Computed values

formula  method  remark  result
Ir on ZnS(110)  r2SCAN with HSE06 band edges  this method failed a lab check: a barrier's change between two contacts on one III–V crystal; this method failed a lab check: a barrier's change between two nitrides or other such compounds on Si or Ge  n-type barrier height 1.29 eV; p-type barrier height 2.07 eV
Zr₃Cu₄Si₂/diamond(111) Schottky junction  r2SCAN with HSE06 band edges  this method failed its lab check  n-type barrier height 3.99 eV; p-type barrier height 1.31 eV
RuO₂(100) (P4₂/mnm)/CdO(100) (Fm3̄m) Schottky contact  r2SCAN+rVV10 with HSE06 band edges  this method failed a lab check: a barrier's change between two metals on one substrate  n-type barrier height -0.27 eV; p-type barrier height 1.15 eV
interface between Si₀.₉Ba₀.₁O₁.₃₈N₀.₃₅ and GaN  r2SCAN with hybrid band edges  a learned potential made the glass; this method failed a lab check: barrier for electrons  conduction band offset (Si₀.₉Ba₀.₁O₁.₃₈N₀.₃₅ relative to GaN) 3.612 eV
Pd₂₀Te₇(101̄1) (R3̄)/Ta₃N₅(001) (Cmcm) Schottky contact  r2SCAN+rVV10 with HSE06 band edges  this method failed a lab check: a barrier's change between two metals on one substrate  n-type barrier height 0.80 eV; p-type barrier height 1.43 eV
Co₂Si(001) (Pnma)/Ca₂Si(001) (Pnma) Schottky contact  r2SCAN+rVV10 with HSE06 band edges  this method failed a lab check: a barrier's change between two metals on one substrate  n-type barrier height 0.61 eV; p-type barrier height 0.06 eV
Cu(111)/BaSO₄(001) (baryte type)  r2SCAN+rVV10 with HSE06 band edges  -  n-type barrier height 4.34 eV
PtIn₂/Si(001) Schottky junction  r2SCAN with HSE06 band edges  this method failed its lab check  n-type barrier height 0.73 eV; p-type barrier height 0.39 eV